Simulation summary

| Crystal | Symmetry | Method | Result |
|---|---|---|---|
| PmTeCl | P4/nmm | r²SCAN+rVV10 | hole effective mass m$_h$* in the (001) plane 0.30 m₀; c-axis hole effective mass 2.4 m₀ |
| Ta$_4$FeZn | P4/mcc | r2SCAN meta-GGA | density of states at the Fermi level 0.77 per eV per atom |